## CaZnSeTe (R3m)
GGA-PBEsol results
elastic constant C11: 54.22 GPa
elastic constant C12: 30.49 GPa
elastic constant C13: 29.61 GPa
elastic constant C33: 67.14 GPa
elastic constant C44: -2.22 GPa

## PtS₂Se₂Sn, isolated sheet, -1.2% biaxial strain in its plane
GGA-PBE results
mean distance to the nearest neighbour: 2.481 Å
height between the outermost atoms: 2.956 Å
shortest distance from Se to its first shell of neighbours: 2.508 Å
longest distance from Se to its first shell of neighbours: 2.703 Å

## ZrTiO4 (I-4m2), +1% biaxial strain in the (001) plane
rigid-ion Morse (force field) results
volume: 13.1 Å³ per atom

## B₂BaS₄ (No. 9), +2.4% biaxial strain in the (100) plane
r²SCAN results
mean electron mass: 1.11 electron masses